Au₄Sn₃GeAs₄ [P1]
functional: r2SCAN+D3(BJ)-ATM
formation energy referenced to the C2 phases of AuSnAs and AuGeAs: 7.737 meV per atom